tetragonal Cu₂HgI₄
functional: r2SCAN with spin-orbit coupling
uniaxial spin fraction at the CB edge (r2SCAN): 50 %
CBM spin splitting (r2SCAN): 2 meV
r²SCAN spin-splitting energy ΔE at the VBM: 3 meV
ΔSO (r2SCAN+SOC): 0.369 eV
CBM k-linear spin-splitting strength (r2SCAN+SOC): 0.16 eV Å